DFT results

| compound | space group | functional | specific surface energy of the easiest face in its most favourable termination [J m⁻²] | WF of the most easily formed facet in its most stable termination [eV] |
|---|---|---|---|---|
| CsSc$_{6}$Ir$_{6}$Al$_{2}$Te$_{2}$ | P$\bar{4}$m2 | r2SCAN | 0.25 | 1.22 |